{"compound": "Ge2HfO8Zr", "space_group": "#82", "system": "neutral Hf-on-Ge antisite (site 2 of 2), vs. pure elements, 24 atoms/cell", "method": "PET-OMat-S (machine-learned potential)", "E_form [eV]": -5.11}